* intermetallic MnCoNi6 [P4/mmm], neutral Ni vacancy defect (next to 4 Mn and 8 Ni), 32-atom cell, from the pure elements: DFT-PBEsol formation enthalpy 1.8 eV
* SrSc2ZrO6 (strontium scandium zirconium oxide) [Pmc21], neutral Sc vacancy defect, 40-atom cell, from the pure elements: r2SCAN+rVV10 (remark: doubtful: it includes the strain energy of another functional's geometry) formation enthalpy 13.8 eV
* intermetallic MnZn [Pm-3m], neutral Mn on the Zn site, 32-atom cell, Mn-rich: SevenNet-0 (machine-learned potential) formation enthalpy 0.6 eV
* Li4BaP2 (lithium barium phosphide) [I41/amd], neutral P self-interstitial, 28-atom cell, from the pure elements: MACE-MPA-0 (machine-learned potential) formation enthalpy 0.4 eV
* scheelite-type CaSeO4, neutral Ca vacancy defect, 24-atom cell, from the pure elements: DFT-PBEsol formation enthalpy 11.1 eV
* K2PtCl6-type Rb2WCl6, neutral Cl vacancy defect, 36-atom cell, from the pure elements: DFT-r2SCAN formation enthalpy 3.4 eV
* MnBi2Se2Te2 [P1], neutral Mn on the Bi site (site 2 of 2), 28-atom cell, from the pure elements: PET-OMat-S (machine-learned potential) (remark: doubtful: it includes the strain energy of another functional's geometry) formation enthalpy 0.2 eV
* zincblende HfC, neutral Cu interstitial defect, 32-atom cell, Hf-rich: DFT-PBEsol formation enthalpy -1.0 eV
* ordered Si0.5Sn0.5 [Cm], neutral Si vacancy defect (site 2 of 5), 30-atom cell, Sn-rich: PET-OMAD-S (machine-learned potential) formation enthalpy 2.0 eV
* PdNiSi2 (palladium nickel silicide) [Pmn21], neutral Pd on the Ni site, 32-atom cell, from the pure elements: DFT-PBEsol formation enthalpy -0.2 eV
* C15 ZrV2 [Fd-3m], neutral H interstitial, 24-atom cell, V-rich: SevenNet-0 (machine-learned potential) formation enthalpy -0.8 eV
* ordered Hf0.25Zr0.5Ti0.25O2 [I-4], neutral Cu interstitial defect, 24-atom cell, from the pure elements: SevenNet-0 (machine-learned potential) formation enthalpy 3.8 eV
* PbGeSi14 [P-42m], neutral Si interstitial, 32-atom cell, from the pure elements: DFT-r2SCAN (remark: doubtful: it includes the strain energy of another functional's geometry) formation enthalpy 3.2 eV
* ordered In0.25Ga0.75Se [P21/m], neutral Ga vacancy defect (site 2 of 3), 32-atom cell, from the pure elements: PBE+D3(BJ) formation enthalpy 2.8 eV
* K2Sb2ZrS6 [P-3], neutral S on the Sb site, 33-atom cell, from the pure elements: SevenNet-l3i5 (machine-learned potential) formation enthalpy 1.4 eV
* fluorite-type LuH2 [Fm-3m], neutral Lu vacancy defect, 24-atom cell, Lu-rich: DFT-PBE formation enthalpy 3.2 eV